We ran DFT (r2SCAN) on an O interstitial defect paired with N-site C in β-N4Si3 (charge +1, Cs symmetry, local vibrational mode: the 2nd highest of 2, in a phonon gap) (remark: its lab check passed, but had no case like this) and found that its ν_harm is 814 cm⁻¹, its harmonic vibrational wavenumber after ¹²C → ¹³C isotopic substitution of the defect's C is 805 cm⁻¹, its harmonic LVM frequency with the defect's ¹⁶O replaced by ¹⁸O is 799 cm⁻¹ and its harmonic wavenumber for ²⁸Si → ³⁰Si substitution at a site 1.63 Å from the O atom of the defect is 806 cm⁻¹.

When tetragonal Hf0.5Zr0.5O2:Si (P42/nmc, Si at 6.25% of cations) (polar-phase (111) in-plane lattice, ε_∥ = +3%, this phase in its lowest-energy epitaxial orientation, single quasirandom Hf15Zr15Si2O64 supercell) is calculated with r2SCAN+rVV10 (remark: the tetragonal cell is distorted, and is tetragonal only on average), the mean BEC of Si is 3.79 e, the mean BEC of Hf is 5.20 e, the mean BEC of Zr is 5.30 e and the mean BEC of O is -2.58 e.

When electron-impact ion-pair formation from gas-phase SiHBr giving SiH⁺ and Br⁻ is calculated with B2GP-PLYP-D3(BJ)//ωB97X-D3(BJ) (remark: not checked against measurements), the thermochemical reaction threshold ΔE(0 K) is 8.33 eV.

We ran ωB97X-D3(BJ) on the gas-phase abstraction reaction of BBr3 with CH3 to give BBr2 and CH3Br and found that its distance between the newly bonded C and Br atoms in the second product is 1.93 Å, its Mayer bond order of the second product's new carbon–bromine bond is 1.00 and its q_Hirshfeld(C) in product 2 is -0.10 e.

When Ge-site In in zinc-blende Ge0.5Si0.5 (ordered cell, defect charge -1, defect density 1e20 cm⁻³, scattering by free carriers not included) is calculated with HSE06 (partly with r2SCAN force constants) + T-matrix and Boltzmann transport (remark: the same calculation in r2SCAN missed its lab check on dopants that give free carriers; the real, disordered material conducts heat much less well), the average phonon-defect scattering rate at 0.5 THz is 0.0073 ns⁻¹, the average phonon-defect scattering rate at 1 THz is 0.14 ns⁻¹, the average phonon-defect scattering rate at 1.5 THz is 1.3 ns⁻¹, the average phonon-defect scattering rate at 2 THz is 19 ns⁻¹, the average phonon-defect scattering rate at 3 THz is 73 ns⁻¹ and the average phonon-defect scattering rate at 4 THz is 49 ns⁻¹.

We ran DFT (PBEsol) on B at an interstitial site of the Σ9(221)[1-10] STGB in NiAl with the CsCl structure (areal solute density 1.35 atoms/nm²) (remark: not checked against measurements; a lower structure may exist) and found that its E_seg (best site, relative to the matching site in bulk NiAl, negative if bound) is -1.93 eV.

We ran RPBE//rev-vdW-DF2 on the elementary step CH3CH(CH3)CHC(CH3)CH3* + * → CH3C(CH3)CHC(CH3)CH3* + H* on Ru(0001) and found that its E_TS relative to the gas-phase reactant is 0.95 eV.

When an O atom (neighbours Ga at 1.86 Å (which has 4 O), Zn at 1.95 Å (3 O), In at 2.10 Å (5 O); 2.91 Å from the defect) at an O vacancy (charge +1; the missing O was bonded to 2 Ga and 1 Zn; nearest metals Ga at 1.9 Å, Zn at 1.9 Å, Ga at 1.9 Å, Ga at 3.1 Å and Ga at 3.3 Å) in amorphous In-Ga-Zn-O (In:Ga:Zn = 1:2:1) is calculated with DFT (r2SCAN) (remark: not checked against measurements; a learned potential made the glass; the structure isn't a minimum in HSE06; this form is never the stable one in HSE06), the one-third of the trace of the ¹⁷O hyperfine tensor is -20.6 MHz, the smallest-magnitude ¹⁷O A-tensor principal component is -14.3 MHz, the intermediate-magnitude principal value of the ¹⁷O hyperfine tensor is -14.5 MHz and the ¹⁷O hyperfine principal value (largest in magnitude) is -33.1 MHz.

We ran r2SCAN+rVV10 on W(CO)6 adsorbed on amorphous SiO2 with 4.1 OH per nm² (coverage 0.69 per nm², intact) (remark: one small patch, and a learned potential made the glass; the surface is metastable, as it has a lower form) and found that its surface deformation energy is 0.15 eV, its E(adsorbate in adsorbed geometry) − E(relaxed free adsorbate) is 0.06 eV, its interaction energy between the deformed adsorbate and the deformed surface is -0.98 eV and its non-local van der Waals contribution to the adsorption energy is -0.50 eV.

We ran rev-vdW-DF2 on iPr-amd adsorbed on Al/Co-terminated CoAl(110) (iPr-amd: N,N'-diisopropylacetamidinate) (remark: this method missed its lab check) and found that its formation energy taking CH4(g), NH3(g) and H2(g) as reference states is 5.11 eV.

We ran harmonic transition-state theory on r2SCAN+rVV10//rev-vdW-DF2 on the reaction WOCl4* + SiH3* → WOCl3* + SiH3Cl* on W(110) (remark: the same calculation in rev-vdW-DF2 missed its lab check on barriers) and found that its common logarithm of the rate constant of the forward reaction in s⁻¹ per site, at 200 °C and unit coverages is 4.7, its common logarithm of the rate constant of the forward reaction in s⁻¹ per site, at 300 °C and unit coverages is 6.1, its common logarithm of the rate constant of the forward reaction in s⁻¹ per site, at 400 °C and unit coverages is 7.1 and its log₁₀(k_−1/s⁻¹), reverse step, per site with θ = 1 for each reacting adsorbate, T = 300 °C is 2.1.

We ran DFT (PBEsol) on perovskite-type CaTiO3 ((001) film at +3% biaxial strain, space group Pmn21) (remark: not checked against measurements) and found that its strain-induced energy change ΔE from the zero-stress state is 76.5 meV per formula unit and its mean in-plane stress (positive for tension) is 6.5 GPa.

When the homogeneous gas reaction ScCl3 + SiH2 → Sc(SiH2Cl)Cl2 (bond insertion) is calculated with ωB97X-D3(BJ) (remark: the bond is only partly broken in the product), the reaction entropy change ΔS at 298 K and a pressure of 1 bar is -147.8 J/(mol K) and the zero-point energy correction to the reaction enthalpy is 14.6 kJ/mol.

When loss of one F atom from adsorbed NbF3 to the surface, forming NbF2* and F*, on Si-terminated NbSi2(10-12) is calculated with RPBE//rev-vdW-DF2 (remark: the surface itself rearranges; no saddle, as the path falls straight to the products), the proposed-path barrier height above the adsorbed initial state is 0.01 eV.

We ran RPBE on r2SCAN+rVV10 geometries on one Bi atom on free-standing monolayer h-BN with a single B vacancy (remark: the same calculation in r2SCAN+rVV10 missed its lab check) and found that its depth of the deepest binding site below the free-atom energy (positive if bound) is 6.69 eV and its energy relative to an adatom on the pristine sheet at its deepest site is -6.80 eV.

When a Ga atom (bonded to 4 O; to 5 O without the defect; 2.44 Å from the defect) at an O vacancy (charge 0; the missing O was bonded to 2 In, 1 Ga and 1 Zn; nearest metals Zn at 1.4 Å, In at 2.3 Å, In at 2.4 Å, Ga at 2.4 Å and Zn at 3.5 Å) in amorphous In-Ga-Zn oxide (In:Ga:Zn = 2:1:1) is calculated with HSE06 on r2SCAN geometries (remark: such values missed their lab check; a learned potential made the glass; it may ionize in a larger cell), the ⁷¹Ga quadrupole coupling C_Q (eQV_zz/h) is 22.3 MHz.

We ran a collision-limit estimate on CCSD(T)//PBE0-D3(BJ) on the gas-phase reaction PH2(NEt2) → PH2 + NEt2 (remark: not checked against measurements) and found that its log10 of an upper bound on the high-pressure rate constant in s⁻¹ at 200 °C is -10.9, its log10 of an upper bound on the high-pressure rate constant in s⁻¹ at 300 °C is -5.7 and its log10 of an upper bound on the high-pressure rate constant in s⁻¹ at 400 °C is -2.1.

We ran scalar-relativistic PBE0 on a pair of neutral Tc and Ba atoms in vacuum (most stable electronic state found, E = 0 for the dissociated atoms) (remark: not checked against measurements) and found that its interatomic potential at 0.8 Å is 655.5 eV, its interatomic potential at 0.9 Å is 416.2 eV, its interatomic potential at 1 Å is 266.9 eV, its interatomic potential at 1.1 Å is 170.0 eV, its interatomic potential at 1.2 Å is 108.9 eV and its interatomic potential at 1.3 Å is 69.52 eV.

When the reaction Si-O + HF → Si-F + H-O of one molecule with one Si-O bond in non-crystalline Zn2SiO4 (at one 1.64 Å bond picked for a low transition state, with the attacked Si bonded to 4 O, and the leaving O to 1 Si and 2 Zn at angles of 108° and 125° to the bond, at the transition state) is calculated with r2SCAN+rVV10 (remark: a learned potential made the glass; other bonds change too; a higher saddle may lie on the way), the distance between the attacked Si and the leaving O is 1.74 Å, the interatomic distance from the attacked Si center to the F of the reacting molecule is 1.99 Å, the d(F_molecule–H_transferred) is 1.97 Å and the O(leaving)–H(transferred) distance is 0.98 Å.

When O-site F in sinoite (N2OSi2) (charge -1, atom: N with 3 Si at 1.70 to 1.94 Å, 2.6 Å from the defect) is calculated with DFT (r2SCAN), the net Bader charge on N in the ground state is -2.27 e and the shift in the QTAIM atomic charge of N from its value in the defect-free crystal is 0.04 e.

When the gas-phase reaction Li(NH2) → Li + NH2 is calculated with PBE0-D3(BJ) (remark: not checked against measurements), the bond dissociation enthalpy at 298 K is 282.5 kJ/mol and the molar reaction entropy Δ_rS_m at 298 K and 1 bar is 109 J/(mol K).

When C interstitial migration in cubic Al3Sc [Pm-3m] is calculated with r2SCAN+rVV10 on rescaled r2SCAN geometries (remark: not checked against measurements), the classical energy barrier to three-dimensional migration (no ZPE) is 1.97 eV and the E_m for 3D diffusion (incl. r2SCAN ZPE) is 1.94 eV.

We ran rev-vdW-DF2//r2SCAN+rVV10 on the etch reaction SnO2(s) + 4 Hhfac(g) → Sn(hfac)4(g) + 2 H2O(g) of SnO2(s) [P42/mnm] (remark: only r2SCAN+rVV10 has a lab check's verdict) and found that its overall reaction energy per atom removed is 0.56 eV.

We ran rev-vdW-DF2 on the Si-terminated TaSi2(10-12) slab with one Mo atom substituted for Si in its uppermost atomic plane (optimized geometry has Mo off its nominal site) and found that its height h of Mo above the top atoms of the bare surface is 0.20 Å, its off-centre displacement of the molybdenum atom is 0.89 Å, its shortest Mo–Si distance is 2.44 Å, its shortest Mo–Ta distance is 2.53 Å, its Bader effective charge of Mo is -0.13 e and its maximum host-atom displacement is 0.24 Å.